DFT results

Compound	Case	Theory	Remark	Rh-C distance in the transition state (breaking bond) [Å]	Magnitude of the transition state's imaginary frequency (rigid slab) [cm-1]	Net Bader charge on the adsorbate in the transition state [e]	Zero-point correction to the forward barrier [eV]
the reaction RhCp(CO)2* → Rh(CO)2* + (Cp)* on Rh(111) precovered with 5.7 NH per nm²	1.57 nm² cell	rev-vdW-DF2	the barrier may be too high, as the path starts above the reactants' lowest state; DFT didn't follow the whole path	2.23	71	-0.49	-0.06